First-principles data

According to r²SCAN, a Ga atom (bonded to 4 O; 3.89 Å from the defect) at an O vacancy holding two H (charge +2; as one H on metal and a hydroxyl; the missing O was bonded to 2 In and 1 Ga; nearest metals Ga at 1.7 Å, In at 2.0 Å, In at 2.4 Å, Ga at 3.3 Å and Zn at 3.8 Å) in reduced-density amorphous InGaZnO₄ (ρ = 4.75 g cm⁻³) (remark: not checked against measurements; a learned potential made the glass; without the cell's charged background, about 0.2 eV higher per unit of positive charge; with the core hole its sign may differ) has a Ga 1s XPS binding energy shift (initial-state approximation) referenced to the mean of all Ga sites in the defect-free film of 0.19 eV and a Ga 1s binding energy shift in the initial-state approximation, relative to the same atom without the defect of 0.15 eV.

According to r²SCAN, a Ga atom (bonded to 4 O; to 5 O without the defect; 2.07 Å from the defect) at an O vacancy (charge +2; the missing O was bonded to 3 Ga; nearest metals Ga at 2.1 Å, Ga at 2.4 Å, Ga at 3.0 Å, Ga at 3.2 Å and Ga at 3.5 Å) in Ga₂O₃ (amorphous) (remark: not checked against measurements; a learned potential made the glass; the structure isn't a minimum in HSE06; includes a lasting rearrangement of the glass; without the cell's charged background, about 0.2 eV higher per unit of positive charge; with the core hole its sign may differ) has a Ga 1s XPS binding energy shift (initial-state approximation) referenced to the mean of all Ga sites in the defect-free film of 0.27 eV and a Ga 1s binding energy shift in the initial-state approximation, relative to the same atom without the defect of -0.07 eV.

At the r²SCAN level, a Ga atom (bonded to 4 O; 3.57 Å from the defect) at an O vacancy holding one H (charge -1; as H on metal; the missing O was bonded to 1 In and 3 Ga; nearest metals In at 2.0 Å, Ga at 2.1 Å, Ga at 2.2 Å, Ga at 2.4 Å and Ga at 3.2 Å) in a-InGaO (In:Ga = 1:2) (remark: not checked against measurements; a learned potential made the glass; metals trap two of the electrons, and in HSE06 such forms are almost never as stable as charge +1; without the cell's charged background, about 0.2 eV higher per unit of positive charge; with the core hole its sign may differ) shows a Ga 1s XPS binding energy shift (initial-state approximation) referenced to the mean of all Ga sites in the defect-free film of 0.32 eV and a Ga 1s binding energy shift in the initial-state approximation, relative to the same atom without the defect of 0.07 eV.

At the r²SCAN level, a Ga atom (bonded to 4 O; 3.04 Å from the defect) at an O vacancy holding two H (charge +2; as one H on metal and a hydroxyl; the missing O was bonded to 2 In and 1 Ga; nearest metals Ga at 1.8 Å, In at 2.2 Å, In at 2.4 Å, Ga at 3.4 Å and Zn at 3.5 Å) in In-Ga-Zn oxide (amorphous, 3:1:2 metal atomic ratio) (remark: not checked against measurements; a learned potential made the glass; without the cell's charged background, about 0.2 eV higher per unit of positive charge; with the core hole its sign may differ) shows a Ga 1s XPS binding energy shift (initial-state approximation) referenced to the mean of all Ga sites in the defect-free film of 0.05 eV and a Ga 1s binding energy shift in the initial-state approximation, relative to the same atom without the defect of 0.12 eV.

According to r²SCAN, a Ga atom (neighbours O at 1.86, 1.89, 1.95 and 2.11 Å; H at 1.70 Å; nearest metal Zn at 2.87 Å; 1.7 Å from the defect) at an O vacancy holding one H (charge -1; as H on metal; the missing O was bonded to 3 Ga and 1 Zn; nearest metals Ga at 2.0 Å, Ga at 2.2 Å, Ga at 2.4 Å, Zn at 2.4 Å and Ga at 3.0 Å) in In-Ga-Zn oxide (amorphous, 1:3:2 metal atomic ratio) (remark: not checked against measurements; a learned potential made the glass; it may ionize in a larger cell; metals trap two of the electrons, and in HSE06 such forms are almost never as stable as charge +1; includes a lasting rearrangement of the glass; without the cell's charged background, about 0.2 eV higher per unit of positive charge; with the core hole its sign may differ) has a Ga 1s XPS binding energy shift (initial-state approximation) referenced to the mean of all Ga sites in the defect-free film of 0.20 eV and a Ga 1s binding energy shift in the initial-state approximation, relative to the same atom without the defect of 0.14 eV.

At the r²SCAN level, a Ga atom (bonded to 5 O; to 4 O without the defect; 3.17 Å from the defect) at an O vacancy holding two H (charge +2; as one H on metal and a hydroxyl; the missing O was bonded to 1 In and 2 Ga; nearest metals Ga at 1.6 Å, Ga at 2.0 Å, In at 2.6 Å, Ga at 3.2 Å and Ga at 3.3 Å) in In-Ga-Zn oxide (amorphous, 1:4:1 metal atomic ratio) (remark: not checked against measurements; a learned potential made the glass; without the cell's charged background, about 0.2 eV higher per unit of positive charge; with the core hole its sign may differ) shows a Ga 1s XPS binding energy shift (initial-state approximation) referenced to the mean of all Ga sites in the defect-free film of 0.06 eV and a Ga 1s binding energy shift in the initial-state approximation, relative to the same atom without the defect of 0.07 eV.

At the r²SCAN level, a Ga atom (bonded to 4 O; to 5 O without the defect; 2.50 Å from the defect) at an O vacancy (charge +2; the missing O was bonded to 2 Ga and 1 Zn; nearest metals Zn at 2.0 Å, Ga at 2.2 Å, Ga at 2.3 Å, Ga at 2.5 Å and Ga at 3.3 Å) in amorphous In-Ga-Zn oxide (In:Ga:Zn = 2:1:1) (remark: not checked against measurements; a learned potential made the glass; without the cell's charged background, about 0.2 eV higher per unit of positive charge; with the core hole its sign may differ) shows a Ga 1s XPS binding energy shift (initial-state approximation) referenced to the mean of all Ga sites in the defect-free film of 0.66 eV and a Ga 1s binding energy shift in the initial-state approximation, relative to the same atom without the defect of 0.43 eV.

According to r²SCAN, a Ga atom (bonded to 5 O; 3.13 Å from the defect) at an O vacancy holding one H (charge -1; as H on metal; the missing O was bonded to 3 Ga; nearest metals Ga at 1.6 Å, Ga at 1.8 Å, Ga at 2.1 Å, Ga at 3.4 Å and Ga at 3.4 Å) in a-GaZnO (Ga:Zn = 5:1) (remark: not checked against measurements; a learned potential made the glass; metals trap two of the electrons, and in HSE06 such forms are almost never as stable as charge +1; without the cell's charged background, about 0.2 eV higher per unit of positive charge; with the core hole its sign may differ) has a Ga 1s XPS binding energy shift (initial-state approximation) referenced to the mean of all Ga sites in the defect-free film of -0.04 eV and a Ga 1s binding energy shift in the initial-state approximation, relative to the same atom without the defect of -0.21 eV.